(010)-oriented N<sub>2</sub>SiSr surface (P2<sub>1</sub>/c, no. 14), terminated by Sr over N, from the bulk band edges; DFT-r2SCAN; CBM depth below vacuum 0.40 eV
(10-1)-oriented BiS<sub>6</sub>Sc<sub>3</sub> surface (P2<sub>1</sub>/m, no. 11), terminated by S over Sc, from the bulk band edges; DFT-HSE06; CBM depth below vacuum 3.89 eV
Ba2W3O10 (C2/m), (001) surface, ending in half a plane of O over WO2, from the bulk band edges; DFT-HSE06; CBM depth below vacuum 3.71 eV
PdAu2F8 (P21/c), (10-1) surface, ending in F over AuF2 (out of AuF3), F (out of AuF3) and Pd, from the bulk band edges; DFT-HSE06; CBM depth below vacuum 5.95 eV
(110)-oriented Ca<sub>3</sub>IrO<sub>6</sub>Sr surface (C2, no. 5), terminated by O over 2 Ca, O and Ca, from the bulk band edges; DFT-HSE06; CBM depth below vacuum 2.03 eV
Na<sub>4</sub>SnO<sub>4</sub> (sodium orthostannate) (P-1, no. 2), (011) face, terminated by Na over NaO, from the bulk band edges; DFT-HSE06; CBM depth below vacuum 1.77 eV
(011)-oriented B<sub>2</sub>BaO<sub>6</sub>Zn<sub>2</sub> surface (P2<sub>1</sub>2<sub>1</sub>2<sub>1</sub>, no. 19), terminated by Zn over BO<sub>4</sub>, from the bulk band edges; DFT-r2SCAN; CBM depth below vacuum 2.29 eV
(0001)-oriented CCdFO<sub>3</sub>Rb surface (P-6m2, no. 187), terminated by CdCO<sub>3</sub> over RbF, from the bulk band edges; DFT-r2SCAN; CBM depth below vacuum 3.87 eV
Ag2SiS3 (Cmc21), (110) surface, ending in 2 S over Si, from the bulk band edges; DFT-HSE06; CBM depth below vacuum 4.00 eV
(010)-oriented NaNd<sub>2</sub>O<sub>6</sub>Os surface (P2<sub>1</sub>/c, no. 14), terminated by O over O and Nd, from the bulk band edges; DFT-HSE06 (remark: 4f levels left out); CBM depth below vacuum 3.15 eV
CaMn2P2 (I4/mmm), (103) surface, ending in Mn over P, from the bulk band edges; DFT-HSE06; CBM depth below vacuum 3.23 eV
(001)-oriented CuGaTe<sub>4</sub>Zn<sub>2</sub> surface (I-42m, no. 121), terminated by half a plane of Zn over 2 Te, from the bulk band edges; DFT-HSE06; CBM depth below vacuum 3.34 eV
LaScF6 (Fm-3m), (110) surface, ending in 2 F over LaScF2, from the bulk band edges; DFT-HSE06; CBM depth below vacuum 3.08 eV
CaGe(PO4)2 (C2/c), (100) surface, ending in half a plane of Ca over O, from the bulk band edges; DFT-r2SCAN; CBM depth below vacuum -0.10 eV
(100)-oriented CaFe2O4-type strontium yttrium oxide surface, terminated by half a plane of Sr over O, O, Y<sub>2</sub>O, O, O, Y<sub>2</sub>O, O, O, 2 Sr and O, from the bulk band edges; DFT-HSE06; CBM depth below vacuum -0.45 eV
Hf(SeO<sub>3</sub>)<sub>2</sub> (hafnium selenite) (P2<sub>1</sub>/c, no. 14), (10-2) face, terminated by O over O and O, from the bulk band edges; DFT-HSE06; CBM depth below vacuum 3.29 eV